DFT results

compound, space group, case, functional, remark, result
B2AsSb, No. 115, "ε_[001] = -1.5%, uniaxial", DD-r²SCANH, -, calculated min. direct gap 1.326 eV
cubic Laves phase NbCo2, -, -, DFT (PBEsol), without LO-TO splitting, highest optical phonon frequency at Γ 367 cm-1
HfWSi, Pnma, -, r2SCAN meta-GGA, -, volume per atom 16.4 Å³ per atom
Cd4PbS4Se, No. 160, -, r2SCAN meta-GGA, -, calculated min. direct gap 1.585 eV